Computed values

Task: estimate the PBEsol on r2SCAN geometries result for the Ta interstitial in hafnium nitride (space group Fm-3m, no. 225) (remark: not checked against measurements).
Answer: heat of solution of Ta from bulk tantalum 11.82 eV